Crystal & System & Functional & Remark & Shortest distance from the molecule's O to the surface's W [Å] & Height of the precursor's Mo above the undisturbed layer's top heavy atom [Å] & Net Bader charge of the adsorbed molecule [e] \\
\hline
bare tungsten(110) & Mo(CO)6 adsorbed on a full inhibitor layer of iodoethane (bound by EtI → C2H4* + I* + ½ H2; 2.7 per nm²), less one molecule per cell,, cell footprint 1.48 nm² & r2SCAN+rVV10 & the reference layer relaxed to a lower form & 2.21 & 3.0 & -0.21 \\